When ordered ScCu₂Al₁.₅Ga₁.₅ (P6/mmm, no. 191) (2 + 2 superlattice) is calculated with r²SCAN, the density of states within about 0.4 eV of the Fermi energy is 0.286 states/eV per atom.
We ran WC on Mg₂TaPd₃ (P4/mmm, no. 123) and found that its density of states within about 0.4 eV of the Fermi energy is 0.457 states/eV per atom.
We ran r²SCAN on CoRuNiAl (P4/mmm, no. 123) (2 + 2 superlattice) and found that its total magnetic moment per atom is 0.51 μB per atom.
We ran r2SCAN+D3(BJ) on ordered TiMoS₂.₅Se₁.₅ (Cm, no. 8) and found that its lattice parameter a is 24.42 angstrom, its lattice parameter b is 3.276 angstrom, its c is 5.760 angstrom, its crystal density is 4.946 g/cc, its mean nearest-neighbour (NN) spacing is 2.433 angstrom and its angle β between the conventional lattice vectors a and c is 93.78 °.
We ran PET-OMAD-S (machine-learned potential) on CuAuAgIn (Pmm2) (1 + 1 superlattice) and found that its Debye temperature from elastic wave velocities is 221.3 K.
When MoCo₃Pt₄ (I4/mmm, no. 139) is calculated with EAM (force field), the B_0 is 235 GPa.
When Ti₂TaWMo₂Co₂ (Pmm2, no. 25) (1 + 1 superlattice) is calculated with PBEsol, the atomic volume is 14.5 Å^3/atom.
When a 2D sheet of Ni₃GeTe₂ (two layers, parallel, Te over Ge) is calculated with MS-B86bl, the density of states within about 0.2 eV of the Fermi energy is 0.515 states/eV per atom.
We ran r²SCAN on MoWB2O8 (P-4) (2 + 2 superlattice) and found that its formation energy from the elements is -2.06 eV per atom.
We ran LDA on Fe2Co2Al3Si (P4mm) (2 + 2 superlattice) and found that its total magnetic moment per atom is 0.03 μB per atom.
We ran SG4 on Cs2PdBiSb (C2/m) (2 + 2 superlattice) and found that its formation energy from the elements is -0.41 eV per atom.
When Na₂TiAlTe₄ (P3̄m1, no. 164) (1 + 1 superlattice) is calculated with LAK, the total magnetic moment per atom is 0.13 μB per atom.